- the reaction Si3H8* → SiH3SiH2* + SiH3* on Si-terminated C54-TiSi2(111) precovered with 8.8 Si per nm², 1.36 nm² cell: r²SCAN+rVV10//rev-vdW-DF2 (remark: the same calculation in rev-vdW-DF2 missed its lab check on clean surfaces' barriers) activation barrier relative to the adsorbed reactant 0.87 eV, reverse activation energy relative to the separately adsorbed products 1.93 eV, energy of the activated complex relative to the reactant in the gas phase 0.40 eV